Calculations on orthorhombic KAgAlF5 in Pmmm with GW (G₀W₀@PBE) yield a calculated band-gap energy of 6.86 eV. Calculations on Mg2Pd in P6222 (on the lattice of Mg2Ni) with PBEsol yield a mean nearest-neighbour (NN) spacing of 2.625 Å and an average distance from the Pd site to its 10 nearest neighbors of 2.636 Å. With GW (G₀W₀@PBE), we obtain for ilmenite-type lithium metaarsenate (under biaxial strain of -0.8% in the (0001) plane) a calculated band-gap energy of 6.32 eV. With HSE06@PBE, we obtain for orthorhombic Pb3SO6 in Cmcm a calculated E_g^dir of 3.865 eV. Calculations on Ba4P2FCl in C2/m (+1% biaxial strain in the (010) plane) with PBE+D4 yield an average volume per atom of 33.4 Å³ per atom. With r2SCAN+rVV10, we obtain for ZnGe2HfO5 in P3m1 an incompressibility of 55 GPa. Calculations on Co2AgCu in R3m with SevenNet-0 (machine-learned potential) (remark: without LO-TO splitting) yield a highest phonon wavenumber at q = 0 (without LO–TO splitting) of 279 cm^-1. With PBEsol, we obtain for Y2ScInN4 in P2/m (-1.6% biaxial strain in the (001) plane) a lowest zone-center optical phonon frequency (negative if imaginary) of 106.4 cm^-1. Calculations on zinc-blende AlP in F-43m with PBE yield an effective mass of electrons of 0.33 m0. With PBE0@PBE, we obtain for trigonal ordered Sn0.2Si0.8C in P3m1 (under biaxial strain of -0.8% in the (0001) plane) a calculated band-gap energy of 2.03 eV. Calculations on Cs2RbF3 in I4/mmm (+2.4% biaxial strain in the (110) plane) with PBE yield a static dielectric constant of 14.3. With PBE+D3(BJ), we obtain for rhombohedral WSSe in R3m a length of lattice vector a of 3.218 Å, a lattice constant c of 18.53 Å, a D_calc of 8.840 g cm⁻³ and a mean nearest-neighbour (NN) spacing of 2.451 Å. Calculations on cubic HfPtSi in F-43m (in the unit cell of TiPtSi) with PBEsol yield a lowest zone-center optical phonon frequency (negative if imaginary) of 222.6 cm^-1. With PET-OMat-S (machine-learned potential), we obtain for cubic ScZrIr4 in F-43m a Hill shear modulus of 105.7 GPa, a Hill-averaged Young's modulus of 274.2 GPa, a C11 of 332.9 GPa, a C12 of 172.4 GPa and a C44 of 127.0 GPa. Calculations on rhombohedral ordered Mg0.2Cd0.2Zn0.6S in R3m with r2SCAN yield an effective mass of electrons of 0.20 m0. Calculations on B2 ruthenium aluminide with SCAN yield a density of electronic states g(E) within roughly 0.2 eV on either side of the Fermi level of 0.759 states/eV per atom and a mean magnitude of the group velocity on the Fermi surface of 5.816 10⁵ m/s.